Task: estimate the the learned potential PET-MAD, at its own relaxed structure and not DFT's result for Ga2TiO5 in Cc.
Answer: volume in a learned potential, at its own relaxed structure 12.79 Å³ per atom, formation energy in a learned potential, at its own relaxed structures -2.450 eV per atom and energy above rivals in a learned potential, at its own relaxed structures 110 meV per atom

Q: What does DFT (r2SCAN) give for MoMn4C2 in Cmcm?
A: The formation energy is 0.0 eV per atom.

Task: estimate the DFT (r2SCAN) result for Cu6In intermetallic in P4/nmm, No. 129.
Answer: theoretical band gap 0.0 eV

Q: What does DFT (r2SCAN) give for Co2Ni3 intermetallic in I4/mmm, No. 139?
A: The bulk modulus is 223 GPa.